Calculated properties

r2SCAN with the coupling to phonons predicts that hexagonal Ti5Si3 (spin-orbit: if heavy) has a linear specific heat coefficient γ_el (r2SCAN, incl. any SOC correction) of 10.85 mJ/(mol K²). HSE06 gives BaMgMn2O6 (space group No. 162) (temperature: 300) (remark: without scattering by spins) a lattice thermal conductivity along the most conductive direction at 300 K from the Boltzmann transport equation with HSE06 of 15.70 W/mK, a directionally averaged lattice thermal conductivity κ_L of the isotopically pure crystal at 300 K from the HSE06 phonon BTE of 12.01 W/mK, an aa component of the lattice thermal conductivity tensor at 300 K (phonon Boltzmann equation, DFT-HSE06) of 15.70 W/mK, a HSE06 phonon thermal conductivity in the b direction at 300 K from Boltzmann transport theory of 15.70 W/mK and a HSE06 κ_ph(300 K) along the crystallographic c axis from the Peierls–Boltzmann equation of 3.66 W/mK.